Calculated properties

Calculations on a single Co adatom on Mo(110) with Pd in a quarter of its top layer with r²SCAN+rVV10 (remark: this method missed its lab check on metal adatoms; functionals disagree on its spin; the added element's arrangement is assumed) yield an Eb of the adatom relative to the free atom (negative = bound) of -4.169 eV. Calculations on the Sr–F complex (Sr_Zr–F_O) in monoclinic zirconia (charge 0, spin 1/2, on the O site with 3 Zr at a mean 2.09 Å, about C1 symmetry, nucleus: Zr with 7 O at 2.03 to 2.44 Å, 2.05 Å from the atom with the most spin) with DD-PBE0 on HSE06 geometries (remark: this charge is never the stable one) yield a CQ(⁹¹Zr) of 30.0 MHz and a spin density integrated over the atom's Voronoi cell of -0.016 electrons. Calculations on Fe incorporated on the Al sublattice in ordered Ga0.75Al0.25P in No. 215 (chemically ordered alloy) with r²SCAN with HSE06 band edges (remark: less sure for a partly filled d or f shell; this method missed its lab check) yield a (-/0) CTL above the VBM of 1.08 eV and a (-/0) CTL below the CBM of 1.21 eV. With r²SCAN+rVV10 on r²SCAN geometries, we obtain for cleavage on the (211) plane of TiC in Fm-3m (a cut that shares one atomic plane's atoms between the two sides, with C outermost on one side and Ti on the other) (remark: not checked against measurements; may depend on the slab's thickness; r2SCAN probably overstates the clean faces' magnetism; the clean faces are a reconstruction, which may need heat to form) a relaxed W_sep (1×1 cell, total for the two surfaces) of 7.07 J/m². With HSE06 on r²SCAN geometries, we obtain for an added Ti atom in a-SiCN:H (H content 39 at.%) (charge q = +1, average of all cells) (remark: not checked against measurements; the glass is a bond-switching model; an electronic state is unsure; a lower path may be missing; a saddle is unconfirmed) a migration energy barrier to a distance of 10 Å, referenced to the lowest site of 3.47 eV. Calculations on the etch step (*O)2SiCl2 + HCl(g) → (*O)SiCl3 + *OH (HCl breaking the Si-O back bond; once the site has reacted with 1 HCl) on α-cristobalite SiO2(101) at a single-silanol coverage of 4.9 groups/nm² (1.63 nm² surface cell) with r²SCAN+rVV10 yield a vibrational zero-point correction to ΔE‡ with respect to the pre-reaction adsorption complex of 0.01 eV, a zero-point vibrational energy (ZPVE) contribution to the transition state energy relative to isolated reactants of 0.07 eV, a ZPE correction to the reactant adsorption energy of 0.06 eV and a ZPE correction to the reaction energy (separated reactants → product) of 0.13 eV. Calculations on one adsorbed N atom on the bare (110) surface of InAs with HSE06+D3(BJ)//r²SCAN+rVV10 (remark: not checked against measurements; the adatom is metastable, as it's lower once it enters or rearranges the surface) yield an Eb of the adatom relative to the free atom (negative = bound) of -2.281 eV. Calculations on Br/1H-MoS2 (one Br atom, pristine free-standing monolayer) with transition-state theory on HSE06-D3(BJ) on r²SCAN+rVV10 geometries (remark: not checked against measurements; bonds of the sheet break open; new bonds form within the sheet; the top may be in a higher spin state; the atom probably desorbs more easily than it passes; rough, by a factor of ten or more; no tunnelling) yield a log10 k (k in s⁻¹) for crossing the sheet's penetration barrier at 25 °C, starting from the landing site of -127.7 and a log10 k (k in s⁻¹) for crossing the sheet's penetration barrier at 400 °C, starting from the landing site of -50.3. With HSE06 on r²SCAN geometries, we obtain for an O atom (bonded to 1 Ga and 2 Zn; 3.11 Å from the defect) at an O vacancy holding two H (charge 0; as two H on metals; the missing O was bonded to 1 Ga and 2 Zn; nearest metals Ga at 1.8 Å, Zn at 2.0 Å, Zn at 2.1 Å, Zn at 2.8 Å and Zn at 3.7 Å) in amorphous gallium zinc oxide with an atomic Ga:Zn ratio of 1:1 (remark: such values missed their lab check; a learned potential made the glass) a C_Q(¹⁷O) of 5.54 MHz. Calculations on the breaking of the Si-N bond in a cluster model of SiBN, SiF3-NHBH2, on reaction with HF in the aqueous phase (plus 3 explicit H2O, etchant conc. 1 M, proceeding associatively) with r²SCAN-D4/SMD//B3LYP-D4 (remark: this method missed its lab check; ωB97M-V's Si-N barriers are far below those from measured etch rates) yield a Δ‡G at 25 °C (greatest increase from the reactants or any preceding local minimum) of 36.7 kJ/mol and a log10 of the pseudo-first-order Eyring rate constant per bond in s⁻¹ at 25 °C and 1 mol/L etchant of 6.4. With DD-PBE0 on HSE06 geometries, we obtain for the O–H complex (O_i–H_i) in C-type yttrium oxide (charge 0, spin 1/2, about C1 symmetry, nucleus: O with 1 O at 2.23 Å and 4 Y at 2.25 to 2.35 Å, 2.23 Å from the atom with the most spin) (remark: this charge is never the stable one) an isotropic hyperfine interaction with the oxygen-17 nucleus of -67.7 MHz, an anisotropic part b of the ¹⁷O hyperfine interaction (A∥ = a_iso + 2b) of -52.6 MHz, an oxygen-17 quadrupole coupling constant (QCC) of -4.98 MHz and a spin density integrated over the atom's Voronoi cell of 0.323 electrons. Calculations on a surface O atom (bonded to 2 Hf, and to Si of the adsorbate; 0.1 Å above the adsorbate-free surface's top heavy atom) beside the adsorbed product of the step SiH2(NEt2)2 → SiH2(NEt2)* + NEt2* on clean (-111) face of HfO2 in the monoclinic phase (adsorbate coverage of 0.76 per nm²) with r²SCAN on r²SCAN+rVV10 geometries (remark: the product may have lower forms) yield a ground-state Bader charge of O of -1.51 e and a Bader charge on O in the core-hole state, including the charge of the hole of -0.88 e. With PBEsol on r²SCAN geometries, we obtain for Sn solute in diniobium nitride (Nb2N) in No. 162 (Δμi ≤ 0 and vacancy E_f ≥ 0 as the only bounds on the rich limits, no limits from other compounds) (remark: the same calculation in r2SCAN missed its lab check; this route is in doubt) a Q (V_Nb mechanism, equilibrium, Nb-rich, from the most stable site) of 6.11 eV and an activation energy for Nb-vacancy-mediated diffusion at equilibrium under N-rich conditions, referenced to the most stable site of 4.50 eV. With r2SCAN, we obtain for a-In-Ga-O (In:Ga = 1:1) containing an O_i defect (at a site where it rests at charge 0 as a peroxide ion, with O bonded to Ga at 1.89 Å, In at 2.21 Å, and O bonded to In at 2.15 Å, Ga at 2.27 Å, In at 2.37 Å) (remark: a learned potential made the glass; not checked against measurements, and a related check on crystals missed; a single hole may be bound too weakly; one site in one model) a U_eff of 0.31 eV. With PBEsol ΔSCF on r²SCAN+rVV10 geometries, we obtain for a surface O atom (bonded to 3 La, and to Al of the adsorbate; 0.3 Å below the adsorbate-free surface's top heavy atom; one of 2 alike) beside the adsorbed product of the step O-H* + O-AlEt2* → (O)2AlEt* + C2H6 (earlier: AlEt3 monomer binds at O-H and loses Et as C2H6) on (0001)-oriented hexagonal La2O3 with a hydroxylated surface carrying 10.0 OH sites per nm² (adsorbate coverage of 0.83 per nm²) (remark: its lab check passed, but had no case like this; one of several forms of this termination; the surface is metastable, as it has a lower form; the substrate's O line converged slowly; the product may have lower forms; a little less sure, as it converged slowly) an O 1s chemical shift referenced to the substrate's own O 1s line of 0.37 eV. With r²SCAN+rVV10, we obtain for tetragonal (P42/nmc) Hf0.25Zr0.75O2 with Y on 6.25% of the cation sites and compensating vacancies on 1.56% of the O sites (stress-free, one quasi-random Zr23Hf7Y2O63 cell) (remark: this method missed its lab check) a mean static dielectric constant at fixed strain of 45.1, a lowest principal low-frequency permittivity at constant strain, electronic plus ionic of 20.8, an intermediate principal static dielectric constant (strain-clamped) of 54.2 and a maximum principal value of the clamped static dielectric tensor (constant strain) of 60.3. With r2SCAN, we obtain for Pt_i diffusion in molybdenum phosphide (MoP) in No. 187 a QTAIM charge of Pt in the ground-state configuration of -1.24 e, a magnetic moment of Pt in the lowest-energy state of 0 μ_B, a relaxation volume Ω_rel of the lowest-energy state of 23.6 Å^3, a nearest platinum-phosphorus separation in the lowest-energy state of 2.16 Å and a nearest platinum-molybdenum separation in the lowest-energy state of 2.63 Å. Calculations on the reaction Hf(CH3)(NH3)Cp2* → Hf(CH3)(NH2)Cp2* + H* on Hf/N-terminated HfN(100) with harmonic transition-state theory on r²SCAN+rVV10//rev-vdW-DF2 (remark: the same calculation in rev-vdW-DF2 missed its lab check on barriers) yield a log10(kf/s⁻¹) at 200 °C of 6.7, a log10(kf/s⁻¹) at 300 °C of 7.9, a log10(kf/s⁻¹) at 400 °C of 8.7 and a log10 of the backward rate constant in site⁻¹ s⁻¹ at 300 °C and unit coverages of -14.7. With PBEsol, we obtain for (Sr, Ta)-codoped t-Hf0.5Zr0.5O2 (P42/nmc) with dopants on 6.25% and 12.5% of cation sites, respectively (cell and ions relaxed to zero stress, single Hf13Zr13Ta4Sr2O64 SQS cell) (remark: not checked against measurements; the tetragonal cell is distorted, and is tetragonal only on average) an orientationally averaged ε∞ of 5.43. With RPBE//r²SCAN+rVV10, we obtain for the etch step (*Si)GeCl3 + Cl(g) → *Si• + GeCl4(g) (Cl• breaking the last Ge-Si back bond, from the Ge side; once the site has reacted with 2 Cl2) on Si0.5Ge0.5(100)-(2×1) slab with every dimer atom bonded to a single Cl (one Ge at the site coordinated before the step to Cl at 2.17, 2.18 and 2.19 Å and Si at 2.53 Å, 1.22 nm² simulation cell) (remark: not checked against measurements; includes the strain of a crowded layer; one random arrangement of the alloy) a product desorption energy of -0.20 eV. With LDA, we obtain for layered hexagonal (held flat) GaN with Zn on 8.33% of the cation sites and Ti on 8.33% of the cation sites (clamped to the wurtzite phase's (0001) plane at -2% biaxial strain, one quasi-random Ga40Zn4Ti4N48 cell) (remark: not checked against measurements) a cell parameter a of 3.106 Å and a c lattice parameter of 5.115 Å. Calculations on InAlP2 (P-4m2) with Si on 12.5% of the In sites (1.4×10²¹ cm⁻³) (ordered alloy, periodic array of neutral dopants, at the undoped r2SCAN lattice, no spin-orbit coupling) with LAK on r²SCAN geometries (remark: not checked against measurements) yield a computed host Eg without dopants of 2.322 eV. With ωB97M-V with measured sublimation enthalpies, we obtain for the reaction 1/4 [CuCl]4(g) + 1/4 B2H6(g) → Cu(s) + 1/2 BHCl2(g) + 1/2 H2(g) (remark: this method missed its lab check) a ΔH_rxn(298 K) of -0.38 eV. With rev-vdW-DF2, we obtain for the reaction SiH4* → SiH3* + H* on Si-terminated tetragonal WSi2(112) precovered with 16.9 F per nm² (1.24 nm² cell) (remark: this method missed its lab check on clean surfaces' barriers; the surface itself rearranges; the layer rearranges into a lower form than its reference; the layer rearranges into a higher form than its reference, and a lower one may exist; the layer has a lower arrangement that the search missed; may include a further rebuilding of the surface) an ETS − E(separately adsorbed products) of 1.49 eV. With r2SCAN, we obtain for a Zn atom (bonded to 4 O; 3.93 Å from the defect) at an O vacancy with one H 2.4 Å away (charge -1; as H on metal; the missing O was bonded to 2 In, 1 Ga and 1 Zn; the metals nearest to the vacant site are In at 1.5 Å, In at 1.8 Å, Zn at 2.6 Å, Ga at 2.9 Å and Zn at 3.7 Å) in amorphous In-Ga-Zn oxide (In:Ga:Zn = 5:1:3) (remark: not checked against measurements; a learned potential made the glass; it may ionize in a larger cell; metals trap two of the electrons, and in HSE06 such forms are almost never as stable as charge +1; without the cell's charged background, about 0.2 eV higher per unit of positive charge; with the core hole its sign may differ) a Zn 1s XPS binding energy shift (initial-state approximation) referenced to the mean of all Zn sites in the defect-free film of -0.19 eV and a Zn 1s BE shift (initial state only, same atom, defective minus pristine) of 0.07 eV. Calculations on the O⁻ + ReOCl3⁺ ion-pair channel of gas-phase ReO2Cl3 under electron impact with CCSD(T)//ωB97X-D3(BJ) (remark: not checked against measurements; some of this molecule's thresholds have a large triples correction) yield a thermochemical threshold at 0 K of 12.12 eV. Calculations on the gas-phase dissociation AsMe2(OiPr) → AsMe2 + OiPr with PBE0-D3(BJ)//ωB97X-D3(BJ) (remark: not checked against measurements) yield a bond dissociation energy (BDE) at 0 K of 2.96 eV. Calculations on the Y–Ca complex (Y_Al–Ca_Al) in α-alumina in No. 167 (lowest formation energy configuration for each q) with HSE06 (remark: not checked against measurements) yield an algebraically smallest eigenvalue of Pij, the elastic dipole tensor, in the -1 charge state with EF at the valence-band edge (positive if the crystal expands) of 21.8 eV, an intermediate principal value of the force dipole tensor (elastic dipole, positive for dilation of the crystal) in the -1 charge state, EF at the valence band top of 48.8 eV and a P_max(q = -1, EF = E_VBM), largest eigenvalue of the elastic dipole tensor (positive = expansion) of 51.4 eV. Calculations on (CH3)3SiH on the clean Ni(111) surface (molecular adsorption, coverage 1.20 nm⁻²) with vdW-DF2 (remark: the same calculation in r2SCAN+rVV10 missed its lab check; at best metastable, as a reacted form is lower in r2SCAN+rVV10) yield a ΔE_ads (negative means binding) of -0.37 eV. Calculations on the reaction HF(g) → HF(surface, split or whole) on HF-covered rutile GeO2(110) (1.9 HF/nm², initially bare) (1.07 nm² surface cell) with HSE06//r²SCAN+rVV10 (remark: not checked against measurements; sensitive to the slab's thickness) yield an integral reaction energy at this coverage, averaged from zero coverage of -1.64 eV and an average ΔE of reaction over the coverage range from 0.9 per nm² to the present coverage of -1.65 eV. With RPBE//r²SCAN+rVV10, we obtain for the ligand transfer F* + SOCl2 → Cl* + SOFCl, which hands Cl to a top Sc atom (originally bonded to 5 F) on ScF3(100) at its fivefold site (1.62 nm² cell) (remark: r2SCAN+rVV10 missed its lab check on barriers; a lower path may exist) an activation barrier relative to the adsorbed state of 1.09 eV, an energy of the transition state relative to the isolated reactants of 0.75 eV, a reverse activation barrier relative to the adsorbed products of 0.03 eV and an effective barrier including desorption, defined as the largest rise from any state to a later state of 1.09 eV. With RPBE-D3(0) on r²SCAN+rVV10 geometries, we obtain for one N atom on free-standing monolayer 1H-MoS2 with O in place of one S of the upper face (permeation TS) a total magnetic moment of 1 μ_B.